{"formula": "clean Ru(0001)", "case": "C atom (bonded to H and 2 C) of intact adsorbed HfCp2Me2, 0.99 nm⁻² coverage", "xc": "PBEsol ΔSCF on r²SCAN+rVV10 geometries", "remark": "its lab check passed, but had no case like this; partly dissociated, with a bond stretched by over 18%", "C 1s core-level binding energy relative to E_F (calibrated against one experimental peak) [eV]": 284.24}
{"formula": "ZnO(10-10) (wurtzite), fluorinated, 11.9 F per square nanometre", "case": "C atom (bonded to H, O and 2 C) of intact adsorbed iPrOH, 0.75 nm⁻² coverage", "xc": "r²SCAN ΔSCF on r²SCAN+rVV10 geometries", "remark": "not checked against measurements; the surface is metastable, as it has a lower form; a bond of the surface opens", "shift in C 1s binding energy relative to the C with H, O and 2 C neighbours in gaseous iPrOH [eV]": 0.99, "initial-state part of the C 1s shift (relative to C bonded to H, O and 2 C in gaseous iPrOH) [eV]": 1.98, "final-state (screening) part of the C 1s shift (relative to C bonded to H, O and 2 C in gaseous iPrOH) [eV]": -0.99}
{"formula": "bare α-Al2O3(0001)", "case": "reaction SiCl4 → SiCl3* + Cl* (dissociative adsorption), 1.37 nm² supercell", "xc": "r²SCAN+rVV10", "remark": "charges from the smooth valence density", "Bader charge on the reacting O atom in the transition state [e]": -1.57, "Bader charge on the reacting Al atom in the transition state [e]": 2.46, "Bader charge on the reacting Si atom in the transition state [e]": 2.81, "Bader charge on the reacting Cl atom in the transition state [e]": -0.74}
{"formula": "beta-Ga2O3", "case": "(V_O–C_O) defect complex, at O sites with 3 Ga neighbors (average 1.91 Å) and 4 Ga neighbors (average 2.01 Å), spin moment 1 μB in the +1 charge state and 0 μB in the 0 charge state, with the 0 charge state in a metastable structure", "xc": "HSE", "remark": "one charge is never the lowest (negative U)", "(+/0) level relative to the valence band maximum [eV]": 3.74, "(+/0) level's depth below the conduction band minimum [eV]": 0.47}
{"formula": "amorphous oxide of Ga and Zn in the atomic ratio 1:2", "case": "H atom (of a hydroxyl; nearest O at 0.974 and 1.77 Å; its O has Zn at 1.94 Å (which has 4 O), Zn at 2.11 Å (4 O)) at interstitial H (charge -1; as a hydroxyl; nearest metals Zn at 2.4 Å, Ga at 2.6 Å, Zn at 2.6 Å, Ga at 2.6 Å and Zn at 3.0 Å)", "xc": "r²SCAN", "remark": "such values missed their lab check, which had only other elements; a learned potential made the glass; metals trap two of the electrons, and in HSE06 such forms are almost never as stable as charge +1", "NQCC C_Q for ²H [MHz]": 0.259, "electric field gradient asymmetry parameter": 0.05}
{"formula": "(Ca, Hf) co-doped layered hexagonal GaN with 8.33% Ca and 8.33% Hf on the cation sites, layers held flat", "case": "pinned to the wurtzite polymorph's (0001) surface mesh, biaxial in-plane strain of +2%, cation disorder from a single Ga40Ca4Hf4N48 SQS", "xc": "r²SCAN+rVV10", "effective CN of Ga": 3.3, "mean Ga bond length [Å]": 1.908, "effective CN of Ca": 4.4, "mean Ca bond length [Å]": 2.229, "effective CN of Hf": 4.4, "mean Hf bond length [Å]": 2.070}
{"formula": "C–H activation step 1,3-CHD(ad) → c-CH2CHCHCHCHCH(ad) + H(ad) on iridium (100)", "case": "chd: 1,3-cyclohexadiene", "xc": "optB88-vdW//rev-vdW-DF2", "remark": "not checked against measurements", "reaction energy with each species adsorbed separately [eV]": -0.86}
{"formula": "amorphous In-Ga-Zn oxide (In:Ga:Zn = 1:4:1)", "case": "Ga atom (bonded to 4 O; 2.93 Å from the defect) at an O vacancy holding two H (charge +2; as one H on metal and a hydroxyl; the missing O was bonded to 1 In, 1 Ga and 2 Zn; nearest metals Zn at 1.9 Å, Zn at 2.0 Å, Ga at 2.2 Å, In at 2.4 Å and Ga at 3.5 Å)", "xc": "LAK on r²SCAN geometries", "remark": "such values missed their lab check; a learned potential made the glass; the structure isn't a minimum in HSE06", "nuclear quadrupole coupling constant C_Q of ⁷¹Ga [MHz]": 19.1}
{"formula": "zircon (ZrSiO4)", "case": "point defect Cu_Zr", "xc": "DD-RSH-CAM", "remark": "less sure for a partly filled d or f shell; this method missed its lab check", "(+/2−) level relative to the valence band maximum [eV]": 2.01, "(+/2−) level's depth below the conduction band minimum [eV]": 5.99, "(2−/3−) level relative to the valence band maximum [eV]": 6.80, "(2−/3−) level's depth below the conduction band minimum [eV]": 1.20}
{"formula": "reaction C2H4* → 2 CH2* on Al-terminated D023-ZrAl3(110)", "xc": "harmonic transition-state theory on optB88-vdW//rev-vdW-DF2", "remark": "the same calculation in rev-vdW-DF2 missed its lab check on barriers", "log10 of the forward rate constant in s⁻¹ at 200 °C": -4.2, "log10 of the forward rate constant in s⁻¹ at 300 °C": -1.1, "log10 of the forward rate constant in s⁻¹ at 400 °C": 1.1, "log10(k_rev/s⁻¹) at 300 °C, per site at unit coverages": -7.1, "common logarithm of the reaction probability per molecule striking the surface from the gas at 300 °C": -8.6}
{"formula": "gas-phase protolysis Sc(acac)3 + HI → Sc(acac)2I + Hacac", "case": "Hacac: acetylacetone (enol), acac: acetylacetonate", "xc": "transition-state theory with Eckart tunneling on r²SCAN-D4//ωB97X-D3(BJ)", "remark": "the same calculation in ωB97M-V missed its lab check on rates; overstated, as the saddle lies below the reactants", "log₁₀ of the rate coefficient in cm³ molecule⁻¹ s⁻¹ at 100 °C in the high-pressure limit": -14.7, "log₁₀ of the rate coefficient in cm³ molecule⁻¹ s⁻¹ at 200 °C in the high-pressure limit": -14.7, "log₁₀ of the rate coefficient in cm³ molecule⁻¹ s⁻¹ at 300 °C in the high-pressure limit": -14.7, "log₁₀ of the rate coefficient in cm³ molecule⁻¹ s⁻¹ at 400 °C in the high-pressure limit": -14.7}
{"formula": "monoclinic HfO2", "sg": "P2_1/c, no. 14", "case": "(Cu_i–Lu_Hf) defect complex, charge -1, spin 1/2, about C1 symmetry, nucleus: Cu with 4 O at 1.96 to 2.34 Å, 3 Hf at 2.59 to 2.74 Å and 1 Lu at 2.64 Å, part of the defect and with the most spin", "xc": "PBEsol on HSE06 geometries", "remark": "this charge is never the stable one", "net spin within the atom's Voronoi cell [electrons]": 0.257}
{"formula": "amorphous SiO2 with 4.1×10¹⁴ F atoms/cm²", "case": "ligand transfer F* + SiCl(CH3)3 → Cl* + SiF(CH3)3, which hands Cl to a top Si atom (originally bonded to 3 O and 1 F), 1.45 nm² surface cell", "xc": "ωB97M-V//r²SCAN+rVV10 with a CCSD(T) cluster correction", "remark": "r2SCAN+rVV10 missed its lab check on barriers; one patch of a glass that a learned potential made; the surface is metastable, as it has a lower form", "activation barrier relative to the adsorbed state [eV]": 1.96, "transition-state energy relative to the separated reactants [eV]": 1.53, "transition-state energy relative to the adsorbed products [eV]": 1.57, "overall barrier including desorption (largest rise from any state to a later one) [eV]": 1.96}
{"formula": "clean Rh(111)", "case": "C atom (in C2H5; bonded to 2 H and C, and to Rh of the surface; one of 2 alike) of the adsorbed product of the step ZnEt* → Zn* + Et* (earlier: ZnEt2 dissociates at its bond to Et), 1.01 nm⁻² coverage", "xc": "r²SCAN on r²SCAN+rVV10 geometries", "remark": "the product may have lower forms", "initial-state Bader charge of C (no core hole) [e]": -0.12, "net Bader charge of the core-ionized carbon atom, core-hole charge included [e]": -1.06, "ΔN_Bader of the adsorbate (core-hole state minus ground state, overestimates charge transfer)": 0.81}
{"formula": "transition state of the gas-phase abstraction Ni(acac)2 + NH2 → Ni(CH3C(O)CHC(CH2)O)(acac) + NH3", "case": "quartet path; acac: acetylacetonate", "xc": "ωB97X-D3(BJ)", "imaginary frequency magnitude [1/cm]": 1840, "Hirshfeld charge of the first reactant fragment [e]": 0.05, "net spin population (α − β) on the first reactant moiety": 2.43}
{"formula": "gas-phase dissociative electron attachment e⁻ + GeMe3(NiPr2) → GeMe3 + NiPr2⁻", "xc": "PBE0-D3(BJ)//ωB97X-D3(BJ)", "remark": "not checked against measurements", "thermodynamic threshold (T = 0 K) [eV]": 2.32}
{"formula": "h-BN", "sg": "P6_3/mmc, no. 194", "case": "(O_N–C_N) defect complex, at the measured lattice, charge +1, spin 1/2, about Cs symmetry, nucleus: N with 3 B at 1.40 to 1.48 Å, 2.53 Å from the atom with the most spin", "xc": "HSE", "spin-up minus spin-down p occupation in the atom's PAW sphere [electrons]": 0.033}
{"formula": "F absorbed interstitially just under the (100) surface of Cu", "case": "1.7 F atoms/nm², lowest-energy site 2.15–4.3 Å below the surface", "xc": "BEEF-vdW on rescaled rev-vdW-DF2 geometries", "remark": "the same calculation in rev-vdW-DF2 missed its lab check on pure metals; reference state: has an imaginary mode, so a lower structure may lie near", "relative energy (on-surface fluorine taken as zero) [eV]": 2.88}
{"formula": "tetragonal rutile SnO2", "case": "(Sb_Sn–Ga_Sn) defect complex, minimum-energy configuration at every charge state", "xc": "DD-r²SCAN", "remark": "the pair may not be bound; not checked against measurements", "ΔV_rel (q = +2, E_F = E_V) [Å3]": -4.3, "V_rel (q = +2, E_F = CBM) [Å3]": 12.9}
{"formula": "TiSi2", "sg": "P6222", "case": "C40 structure, in shear on (0001) along [01-10], other stresses relaxed", "xc": "r²SCAN", "remark": "this method missed its lab check", "ideal shear strength (first maximum of the true stress) [GPa]": 15.0, "ideal-strength-to-shear-modulus ratio": 0.148}
{"formula": "ZnTe:Li (F-43m, [Li] = 1.1×10²¹ cm⁻³, 6.25% of the Zn sublattice)", "case": "neutral dopants in a periodic supercell, lattice constants fixed at the undoped r2SCAN+rVV10 values, without SOC", "xc": "HSE06 on r²SCAN geometries", "remark": "not checked against measurements", "valence band maximum minus Fermi energy for the pristine crystal with an equal number of holes in the rigid-band picture [eV]": 0.255, "rigid-band density of states at the Fermi level of the undoped host at the same hole concentration [per eV per cm³]": 6.8e+21}
{"formula": "gas-phase ion-pair formation e⁻ + MoO2(NH2)(iPr-amd) → MoO(NH2)(iPr-amd)⁺ + O⁻ + e⁻", "case": "iPr-amd: N,N'-diisopropylacetamidinato", "xc": "ωB97M-V//ωB97X-D3(BJ)", "remark": "not checked against measurements", "thermodynamic threshold (T = 0 K) [eV]": 9.99}
{"formula": "NiAl", "sg": "Pm-3m, no. 221", "case": "vacancy-assisted Sb migration, starting from Sb_Ni + V_Ni, lowest-energy pair with Sb moved to the Al site", "xc": "PBEsol on r²SCAN geometries", "remark": "not checked against measurements; may not be converged with the cell's size; the host rearranges differently round the pair and the lone vacancy", "E_b(solute–vacancy), with E_b > 0 for attraction [eV]": 0.64}
{"formula": "a-InGaZnO (In:Ga:Zn = 1:3:2)", "case": "O atom (bonded to 2 Ga and 1 Zn; 3.63 Å from the defect) at an O vacancy holding one H (charge -1; as H on metal; the missing O was bonded to 2 Ga and 1 Zn; nearest metals Ga at 1.5 Å, Ga at 1.6 Å, Zn at 2.0 Å, Ga at 3.5 Å and Zn at 3.5 Å)", "xc": "HSE06 on r²SCAN geometries", "remark": "such values missed their lab check; a learned potential made the glass; metals trap two of the electrons, and in HSE06 such forms are almost never as stable as charge +1", "C_Q(¹⁷O) [MHz]": 5.85}